GGA-PBEsol run on HfPb2SiO8 [I-4m2, tetragonal] finished: average electron effective mass = 0.22 mₑ
HSE run on Rb2TeCl4I2 [I4/m] finished: average electron effective mass = 0.65 mₑ
TASK run on Sn2Cd2SSe3 [R3m, rhombohedral] finished: average electron effective mass = 0.18 mₑ
PBEsol+SOC run on KAlSi [P63/mmc, hexagonal] finished: average electron effective mass = 0.34 mₑ
HLE17 run on Ag2CdSnS2Se2 [Fmm2, orthorhombic] finished: average electron effective mass = 0.16 mₑ
LDA run on Hf3S5Te [P31m] finished: average electron effective mass = 0.45 mₑ
TASK run on ZnSiN2 [I-42d] finished: average electron effective mass = 0.36 mₑ
r2SCAN+D3(BJ) run on At2I [C2, monoclinic] finished: average electron effective mass = 0.80 mₑ
BLYP run on BaYNO [P4/mmm, tetragonal] (remark: doubtful: the gap is so narrow that the bands may be inverted) finished: average electron effective mass = 0.27 mₑ
r²SCAN run on Hf3Si4C7 [R3m] (remark: doubtful) finished: average electron effective mass = 0.63 mₑ
GGA-PBEsol run on Sr4SbBiO [I4mm] finished: average electron effective mass = 0.20 mₑ
mBJ run on BeCdSSe [R3m, rhombohedral] finished: average electron effective mass = 0.25 mₑ
r²SCAN run on ScGaAl2N4 [Pmm2, orthorhombic] finished: average electron effective mass = 0.54 mₑ
GGA-PBEsol run on ScKTe2 [R3m, rhombohedral] finished: average electron effective mass = 0.76 mₑ
r2SCAN+D3(BJ) run on Hf2Sn3S10 [P-3m1, trigonal] finished: average electron effective mass = 0.54 mₑ
r²SCAN run on Fr2Li3Br5 [C2/m, monoclinic] finished: average electron effective mass = 0.35 mₑ
r2SCAN+D4 run on LiCd2GaS4 [I-42m, tetragonal] finished: average electron effective mass = 0.23 mₑ
WC run on Ba3SSe2 [P-3m1, trigonal] finished: average electron effective mass = 0.39 mₑ
MS2 run on PbZnSe2 [I-42d] finished: average electron effective mass = 0.34 mₑ
v2-sregTM run on Ag2GeS2Te [Cmc21, orthorhombic] finished: average electron effective mass = 0.13 mₑ
PBEsol+D3(BJ) run on wurtzite-kesterite silver zinc tin sulfide finished: average electron effective mass = 0.12 mₑ
HSE run on BeZnGe2As4 [I-42m] finished: average electron effective mass = 0.13 mₑ
GGA-PBEsol run on MgZn3Hg2O6 [Pm, monoclinic] finished: average electron effective mass = 0.26 mₑ
r²SCAN run on lithium gallium telluride (LiGaTe2) [P-4m2, tetragonal] (remark: doubtful) finished: average electron effective mass = 0.16 mₑ
TM run on ScYAl2N4 [P2/m, monoclinic] (remark: doubtful) finished: average electron effective mass = 0.35 mₑ
AM05 run on Na2LiRhH6 [P-3m1] finished: average electron effective mass = 0.57 mₑ
HSE run on LaLu3S8 [P1, triclinic] finished: average electron effective mass = 0.44 mₑ
HISS run on GaB4As5 [Cm, monoclinic] (remark: doubtful) finished: average electron effective mass = 0.28 mₑ
HSE run on Ga7P3As4 [R3m, rhombohedral] finished: average electron effective mass = 0.18 mₑ
HSE run on Sn2GeSiO8 [Imm2, orthorhombic] finished: average electron effective mass = 0.27 mₑ
HSE run on SrGa2Se2Te2 [Cccm, orthorhombic] finished: average electron effective mass = 0.33 mₑ
r²SCAN run on CaLaZnTaO6 [Cm, monoclinic] (remark: doubtful) finished: average electron effective mass = 2.47 mₑ